Relaxed structures from a DFT study of Re on Si's site at the 90° Shockley partial in Si (Fd-3m)

They can include metastable forms and reference structures, such as a clean host or a free molecule. Learned potentials proposed many of the starting structures, and made any amorphous part.

The defect in the dipole's cell (ReSi575, charge -1), relaxed in r2SCAN:
576
Lattice="18.8433 -18.9121 -0.0004 21.0148 18.9121 -0.0003 0 0 15.3992" pbc="T T T"
Si 16.462 -12.983 0.038
Si 23.086 -12.986 0.048
Si 18.676 -12.197 0.037
Si 25.259 -12.147 0.046
Si 11.934 -9.842 0.024
Si 18.643 -9.836 0
Si 25.233 -9.81 0.003
Si 7.472 -6.655 0.045
Si 29.609 -5.893 0.008
Si 9.704 -5.786 0.044
Si 30.742 3.391 0.033
Si 30.728 5.804 0.026
Si 32.957 6.672 0.035
Si 26.262 9.036 0.006
Si 21.788 9.848 0.001
Si 28.495 9.857 0.026
Si 15.162 12.176 0.038
Si 21.751 12.209 0.035
Si 17.339 13.001 0.035
Si 23.967 12.996 0.044
Si 21.006 -16.149 0.094
Si 16.56 -15.343 0.071
Si 29.59 -3.533 0.09
Si 9.694 -3.37 0.067
Si 31.823 -2.933 0.089
Si 5.063 -2.748 0.103
Si 37.965 -0.389 0.144
Si 35.366 2.768 0.075
Si 8.648 2.899 0.132
Si 4.34 3.571 0.1
Si 17.239 15.352 0.081
Si 23.867 15.357 0.084
Si 19.416 16.161 0.083
Si 2.474 0.403 0.178
Si 35.722 0.412 0.176
Si 31.653 -0.623 0.288
Si 4.733 -0.392 0.253
Si 9.087 0.62 0.533
Si 29.524 -0.394 1.185
Si 11.359 0.63 1.429
Si 15.756 -0.393 1.701
Si 13.152 -3.47 1.827
Si 19.919 -3.537 1.848
Si 15.454 -2.738 1.828
Si 22.524 -0.397 1.82
Si 18.023 0.395 1.769
Si 24.844 0.376 1.828
Si 18.297 2.745 1.827
Si 11.777 2.912 1.791
Si 20.537 3.544 1.843
Si 13.991 3.602 1.812
Si 15.298 -9.833 1.926
Si 21.952 -9.838 1.927
Si 28.519 -9.79 1.882
Si 17.529 -9.05 1.92
Si 24.148 -9.024 1.923
Si 17.565 -6.687 1.883
Si 24.176 -6.677 1.892
Si 30.717 -6.749 1.889
Si 13.086 -5.851 1.88
Si 19.799 -5.897 1.882
Si 26.381 -5.89 1.878
Si 26.456 -3.548 1.86
Si 22.161 -2.737 1.857
Si 25.029 2.728 1.855
Si 27.337 3.4 1.891
Si 27.369 5.806 1.9
Si 14.052 5.942 1.853
Si 20.64 5.904 1.875
Si 29.606 6.629 1.947
Si 16.259 6.708 1.874
Si 22.876 6.69 1.886
Si 9.686 6.805 1.871
Si 29.611 9.032 1.947
Si 16.278 9.052 1.912
Si 22.902 9.055 1.919
Si 11.895 9.84 1.881
Si 25.134 9.839 1.929
Si 18.476 9.855 1.919
Si 17.691 -16.141 2.008
Si 19.889 -15.349 2.011
Si 13.098 -13.01 1.964
Si 19.787 -12.991 1.969
Si 15.322 -12.204 1.956
Si 21.985 -12.194 1.967
Si 10.815 -9.023 1.951
Si 10.828 -6.618 1.956
Si 32.907 -5.968 1.97
Si 6.317 -5.887 1.977
Si 32.843 -3.639 2.046
Si 6.242 -3.514 2.015
Si 34.982 -2.762 2.012
Si 8.464 -2.648 2.028
Si 31.959 2.672 1.989
Si 5.438 2.77 2.036
Si 34.178 3.53 1.984
Si 7.567 3.663 2.044
Si 7.509 5.995 1.976
Si 18.435 12.209 1.957
Si 25.106 12.212 1.963
Si 20.634 13.003 1.965
Si 20.527 15.36 2.005
Si 22.726 16.151 2.015
Si 28.57 -2.57 2.073
Si 1.401 -0.4 2.097
Si 34.686 -0.406 2.126
Si 39.004 0.409 2.085
Si 32.442 0.343 2.244
Si 5.802 0.422 2.204
Si 8.084 -0.31 2.392
Re 28.483 -0.015 3.227
Si 12.38 -0.301 3.423
Si 14.676 0.409 3.599
Si 12.027 -2.643 3.744
Si 19.104 -0.4 3.696
Si 26.057 -0.45 3.736
Si 21.367 0.399 3.706
Si 15.002 2.754 3.727
Si 10.774 3.762 3.741
Si 20.85 -9.054 3.847
Si 14.172 -9.042 3.846
Si 27.418 -9.047 3.81
Si 14.202 -6.662 3.809
Si 20.883 -6.697 3.812
Si 27.415 -6.729 3.802
Si 29.625 -6.035 3.814
Si 16.455 -5.897 3.802
Si 23.095 -5.897 3.813
Si 29.621 -3.733 3.814
Si 16.558 -3.534 3.759
Si 23.208 -3.548 3.789
Si 18.821 -2.749 3.764
Si 25.413 -2.741 3.776
Si 28.486 2.354 3.752
Si 21.631 2.752 3.761
Si 17.227 3.54 3.753
Si 23.898 3.53 3.769
Si 17.327 5.898 3.792
Si 23.986 5.895 3.803
Si 10.78 6.067 3.783
Si 19.544 6.697 3.802
Si 26.243 6.656 3.809
Si 12.996 6.751 3.781
Si 26.262 9.041 3.846
Si 12.995 9.074 3.803
Si 19.571 9.057 3.838
Si 15.193 9.843 3.842
Si 21.787 9.846 3.846
Si 21.004 -16.153 3.944
Si 16.543 -15.352 3.924
Si 16.452 -12.992 3.889
Si 23.082 -12.993 3.898
Si 18.667 -12.205 3.887
Si 25.254 -12.159 3.895
Si 11.936 -9.842 3.873
Si 18.636 -9.845 3.85
Si 25.223 -9.826 3.851
Si 7.475 -6.658 3.895
Si 9.705 -5.787 3.893
Si 9.696 -3.37 3.916
Si 31.702 -2.773 3.913
Si 30.937 -0.492 3.911
Si 35.344 2.757 3.927
Si 30.699 3.399 3.872
Si 30.734 5.801 3.871
Si 32.953 6.674 3.882
Si 28.497 9.854 3.874
Si 15.155 12.177 3.885
Si 21.751 12.208 3.883
Si 17.331 13.004 3.886
Si 23.967 12.995 3.892
Si 17.231 15.356 3.931
Si 23.866 15.356 3.933
Si 19.409 16.161 3.937
Si 5.063 -2.749 3.953
Si 37.931 -0.393 4.021
Si 2.474 0.401 4.03
Si 8.649 2.898 3.981
Si 4.338 3.566 3.95
Si 4.733 -0.393 4.104
Si 35.668 0.399 4.065
Si 9.094 0.62 4.383
Si 11.364 0.631 5.278
Si 28.527 -0.7 5.409
Si 15.754 -0.391 5.55
Si 24.709 0.369 5.533
Si 22.439 -0.396 5.623
Si 18.02 0.395 5.614
Si 11.778 2.913 5.64
Si 27.321 3.424 5.594
Si 28.517 -9.798 5.731
Si 30.724 -6.788 5.736
Si 17.557 -6.694 5.733
Si 24.153 -6.711 5.743
Si 26.358 -5.953 5.734
Si 13.085 -5.852 5.729
Si 19.789 -5.904 5.73
Si 26.416 -3.624 5.699
Si 13.152 -3.47 5.677
Si 19.899 -3.544 5.696
Si 15.453 -2.737 5.677
Si 22.132 -2.742 5.695
Si 18.295 2.744 5.674
Si 25.01 2.719 5.677
Si 20.534 3.544 5.685
Si 13.993 3.602 5.66
Si 27.355 5.817 5.716
Si 14.053 5.942 5.702
Si 20.638 5.905 5.722
Si 16.26 6.706 5.722
Si 22.873 6.692 5.728
Si 9.686 6.799 5.721
Si 11.9 9.81 5.734
Si 13.078 -13.027 5.812
Si 19.782 -12.999 5.818
Si 15.307 -12.217 5.807
Si 21.979 -12.205 5.817
Si 21.941 -9.853 5.777
Si 15.289 -9.844 5.775
Si 17.521 -9.059 5.77
Si 24.137 -9.051 5.775
Si 10.814 -9.025 5.799
Si 10.827 -6.62 5.806
Si 6.317 -5.888 5.825
Si 32.884 -5.939 5.794
Si 32.797 -3.594 5.82
Si 28.658 -2.987 5.786
Si 34.945 -2.753 5.846
Si 31.913 2.661 5.811
Si 34.149 3.509 5.838
Si 7.508 5.991 5.826
Si 29.6 6.624 5.784
Si 29.611 9.028 5.798
Si 16.277 9.051 5.759
Si 22.901 9.056 5.766
Si 25.134 9.84 5.772
Si 18.475 9.854 5.767
Si 18.433 12.209 5.804
Si 25.106 12.212 5.809
Si 20.633 13 5.812
Si 17.686 -16.145 5.855
Si 19.885 -15.354 5.86
Si 6.244 -3.515 5.864
Si 8.466 -2.648 5.877
Si 1.402 -0.403 5.948
Si 34.427 -0.428 5.914
Si 32.032 0.273 5.937
Si 39.005 0.406 5.933
Si 5.438 2.767 5.885
Si 7.568 3.659 5.894
Si 20.526 15.356 5.852
Si 22.725 16.149 5.864
Si 5.806 0.42 6.052
Si 8.088 -0.31 6.241
Si 12.381 -0.3 7.274
Si 27.859 0.338 7.408
Si 19.093 -0.399 7.548
Si 25.619 -0.408 7.527
Si 14.677 0.412 7.451
Si 16.553 -3.537 7.61
Si 23.186 -3.545 7.627
Si 18.814 -2.75 7.615
Si 25.403 -2.762 7.611
Si 12.027 -2.643 7.594
Si 21.351 0.403 7.55
Si 28.355 2.668 7.586
Si 15 2.758 7.58
Si 21.621 2.755 7.607
Si 17.227 3.539 7.602
Si 23.887 3.534 7.596
Si 10.776 3.761 7.592
Si 17.327 5.895 7.641
Si 23.981 5.899 7.646
Si 10.781 6.066 7.635
Si 13 6.744 7.636
Si 26.238 6.66 7.64
Si 16.446 -12.997 7.736
Si 23.081 -12.997 7.748
Si 18.662 -12.21 7.736
Si 25.254 -12.166 7.746
Si 11.926 -9.852 7.723
Si 18.632 -9.849 7.7
Si 25.222 -9.835 7.704
Si 20.846 -9.057 7.697
Si 27.419 -9.064 7.665
Si 14.165 -9.05 7.695
Si 7.474 -6.657 7.745
Si 14.197 -6.668 7.659
Si 20.875 -6.699 7.662
Si 27.419 -6.75 7.659
Si 29.644 -6.101 7.676
Si 16.451 -5.901 7.652
Si 23.087 -5.899 7.661
Si 9.705 -5.786 7.743
Si 29.659 -3.811 7.707
Si 30.706 3.368 7.727
Si 30.707 5.788 7.725
Si 19.543 6.696 7.65
Si 32.94 6.658 7.733
Si 26.258 9.045 7.69
Si 12.999 9.063 7.661
Si 19.57 9.056 7.686
Si 21.787 9.846 7.695
Si 15.19 9.851 7.682
Si 28.495 9.856 7.721
Si 15.147 12.192 7.711
Si 21.751 12.207 7.731
Si 17.326 13.009 7.728
Si 23.967 12.994 7.739
Si 21.004 -16.155 7.791
Si 16.538 -15.359 7.769
Si 9.696 -3.37 7.766
Si 31.763 -2.88 7.803
Si 5.065 -2.75 7.801
Si 37.866 -0.399 7.821
Si 35.562 0.38 7.83
Si 35.335 2.751 7.764
Si 8.65 2.897 7.832
Si 4.338 3.564 7.799
Si 17.216 15.363 7.765
Si 23.868 15.354 7.779
Si 19.397 16.161 7.774
Si 2.483 0.4 7.873
Si 4.74 -0.394 7.951
Si 31.245 -0.6 8.088
Si 9.095 0.619 8.234
Si 29.032 -0.643 9.126
Si 11.367 0.631 9.13
Si 15.754 -0.392 9.402
Si 26.419 -3.6 9.541
Si 13.151 -3.47 9.528
Si 19.897 -3.543 9.548
Si 15.452 -2.737 9.529
Si 22.13 -2.74 9.549
Si 22.377 -0.387 9.501
Si 18.019 0.395 9.47
Si 24.615 0.413 9.472
Si 18.293 2.745 9.525
Si 24.964 2.756 9.537
Si 11.78 2.914 9.492
Si 20.532 3.546 9.536
Si 27.265 3.499 9.526
Si 13.994 3.605 9.517
Si 15.292 -9.839 9.625
Si 21.943 -9.849 9.626
Si 28.52 -9.802 9.588
Si 17.523 -9.056 9.62
Si 10.813 -9.023 9.65
Si 24.139 -9.044 9.623
Si 30.74 -6.805 9.609
Si 17.556 -6.692 9.583
Si 24.158 -6.701 9.589
Si 13.085 -5.851 9.579
Si 19.788 -5.902 9.582
Si 26.363 -5.935 9.575
Si 28.63 -2.912 9.563
Si 14.051 5.947 9.563
Si 20.637 5.906 9.572
Si 27.332 5.874 9.58
Si 29.594 6.631 9.641
Si 16.261 6.707 9.569
Si 22.872 6.693 9.577
Si 9.687 6.795 9.575
Si 29.608 9.035 9.648
Si 16.276 9.052 9.601
Si 22.9 9.057 9.615
Si 11.907 9.797 9.597
Si 25.132 9.843 9.62
Si 18.475 9.853 9.615
Si 18.431 12.209 9.648
Si 17.686 -16.145 9.697
Si 19.885 -15.354 9.706
Si 13.087 -13.017 9.661
Si 19.782 -12.997 9.666
Si 15.314 -12.21 9.656
Si 21.98 -12.203 9.666
Si 10.827 -6.618 9.656
Si 32.912 -5.978 9.657
Si 6.317 -5.887 9.675
Si 32.854 -3.645 9.71
Si 6.243 -3.515 9.713
Si 34.982 -2.758 9.712
Si 8.465 -2.648 9.727
Si 38.984 0.402 9.736
Si 31.947 2.665 9.679
Si 5.438 2.767 9.735
Si 34.172 3.522 9.684
Si 7.568 3.658 9.745
Si 7.508 5.989 9.678
Si 25.105 12.215 9.658
Si 20.632 13 9.658
Si 20.523 15.358 9.693
Si 22.723 16.147 9.707
Si 1.388 -0.405 9.771
Si 34.587 -0.412 9.831
Si 5.806 0.42 9.901
Si 32.297 0.315 9.952
Si 8.088 -0.31 10.091
Si 12.384 -0.301 11.127
Si 28.047 0.327 11.108
Si 25.758 -0.395 11.33
Si 14.682 0.409 11.306
Si 12.028 -2.643 11.445
Si 19.083 -0.397 11.415
Si 21.333 0.41 11.436
Si 28.399 2.668 11.43
Si 15.005 2.754 11.431
Si 10.776 3.761 11.444
Si 18.64 -9.84 11.549
Si 14.169 -9.045 11.546
Si 20.854 -9.047 11.546
Si 27.421 -9.047 11.513
Si 14.199 -6.664 11.51
Si 20.886 -6.689 11.511
Si 27.422 -6.727 11.505
Si 29.639 -6.043 11.514
Si 16.453 -5.899 11.503
Si 23.1 -5.886 11.509
Si 29.644 -3.739 11.515
Si 16.554 -3.536 11.462
Si 23.205 -3.529 11.476
Si 18.816 -2.749 11.47
Si 25.428 -2.739 11.457
Si 21.611 2.761 11.466
Si 17.229 3.541 11.456
Si 23.873 3.549 11.471
Si 17.328 5.899 11.492
Si 23.972 5.912 11.506
Si 10.781 6.066 11.489
Si 19.547 6.695 11.504
Si 26.223 6.688 11.509
Si 12.996 6.757 11.499
Si 12.993 9.082 11.537
Si 19.571 9.055 11.537
Si 26.253 9.064 11.547
Si 15.199 9.831 11.536
Si 21.788 9.844 11.547
Si 21.003 -16.153 11.639
Si 16.557 -15.345 11.618
Si 16.458 -12.985 11.585
Si 23.082 -12.993 11.597
Si 18.673 -12.2 11.585
Si 25.255 -12.159 11.595
Si 11.93 -9.845 11.573
Si 25.225 -9.825 11.552
Si 7.474 -6.653 11.595
Si 9.705 -5.785 11.593
Si 9.696 -3.369 11.617
Si 5.061 -2.75 11.649
Si 35.361 2.766 11.617
Si 30.732 3.391 11.577
Si 4.337 3.566 11.648
Si 30.719 5.805 11.576
Si 32.951 6.669 11.583
Si 28.494 9.86 11.574
Si 15.168 12.16 11.572
Si 21.75 12.207 11.58
Si 17.34 12.999 11.583
Si 23.967 12.992 11.591
Si 17.244 15.351 11.625
Si 23.865 15.354 11.629
Si 19.419 16.159 11.629
Si 31.783 -2.892 11.652
Si 37.96 -0.392 11.683
Si 2.466 0.399 11.71
Si 35.717 0.411 11.702
Si 8.649 2.898 11.683
Si 4.728 -0.394 11.793
Si 31.334 -0.606 11.969
Si 9.092 0.619 12.085
Si 29.087 -0.594 12.945
Si 11.363 0.63 12.979
Si 15.758 -0.392 13.262
Si 22.45 -0.384 13.341
Si 18.026 0.396 13.339
Si 24.724 0.402 13.303
Si 11.779 2.911 13.342
Si 28.519 -9.787 13.438
Si 17.564 -6.686 13.433
Si 24.171 -6.684 13.438
Si 19.798 -5.896 13.432
Si 26.376 -5.907 13.425
Si 13.086 -5.85 13.43
Si 26.45 -3.567 13.391
Si 13.152 -3.469 13.379
Si 19.911 -3.536 13.397
Si 28.664 -2.854 13.422
Si 15.455 -2.737 13.382
Si 22.149 -2.732 13.399
Si 18.295 2.746 13.381
Si 24.988 2.752 13.385
Si 20.535 3.544 13.401
Si 27.282 3.501 13.365
Si 13.994 3.599 13.364
Si 14.055 5.939 13.409
Si 20.638 5.905 13.43
Si 27.341 5.875 13.423
Si 16.262 6.706 13.424
Si 22.874 6.691 13.443
Si 9.687 6.807 13.424
Si 13.101 -13.002 13.512
Si 19.789 -12.99 13.517
Si 15.326 -12.2 13.506
Si 21.986 -12.195 13.516
Si 15.299 -9.831 13.475
Si 21.951 -9.839 13.476
Si 10.816 -9.021 13.501
Si 17.53 -9.049 13.47
Si 24.147 -9.03 13.472
Si 30.705 -6.711 13.487
Si 10.828 -6.617 13.506
Si 32.919 -5.999 13.502
Si 6.315 -5.886 13.526
Si 32.872 -3.681 13.549
Si 31.975 2.692 13.529
Si 34.196 3.541 13.536
Si 7.509 5.996 13.527
Si 29.601 6.635 13.494
Si 29.611 9.038 13.499
Si 16.28 9.051 13.462
Si 22.9 9.056 13.472
Si 25.133 9.838 13.485
Si 11.887 9.866 13.46
Si 18.479 9.852 13.468
Si 18.439 12.206 13.504
Si 25.104 12.212 13.515
Si 20.638 13 13.512
Si 17.697 -16.139 13.552
Si 19.893 -15.347 13.557
Si 6.24 -3.513 13.563
Si 34.993 -2.763 13.557
Si 8.462 -2.648 13.577
Si 1.413 -0.4 13.636
Si 34.696 -0.403 13.647
Si 39.025 0.413 13.612
Si 5.436 2.77 13.584
Si 7.566 3.663 13.594
Si 20.532 15.357 13.551
Si 22.729 16.15 13.562
Si 5.795 0.421 13.748
Si 32.458 0.362 13.729
Si 8.079 -0.31 13.939
Si 28.093 0.377 14.926
Si 12.377 -0.302 14.975
Si 25.82 -0.393 15.213
Si 14.672 0.408 15.154
Si 16.562 -3.534 15.312
Si 23.222 -3.52 15.328
Si 18.828 -2.748 15.32
Si 25.449 -2.732 15.316
Si 12.025 -2.644 15.294
Si 19.13 -0.399 15.268
Si 21.409 0.397 15.295
Si 28.405 2.701 15.282
Si 15.002 2.752 15.281
Si 21.636 2.751 15.321
Si 17.226 3.541 15.307
Si 23.902 3.522 15.336
Si 10.774 3.761 15.291
Si 17.327 5.898 15.345
Si 10.78 6.067 15.335
Si 12.996 6.753 15.335
Si 14.172 -9.042 15.396
Si 20.858 -9.043 15.396
Si 27.429 -9.024 15.363
Si 14.202 -6.662 15.359
Si 20.893 -6.684 15.361
Si 27.431 -6.699 15.359
Si 16.458 -5.897 15.353
Si 23.108 -5.878 15.36
Si 23.988 5.89 15.362
Si 26.247 6.645 15.38
Si 19.544 6.697 15.356
Si 12.995 9.077 15.363
Si 19.572 9.057 15.39
Si 15.196 9.842 15.392
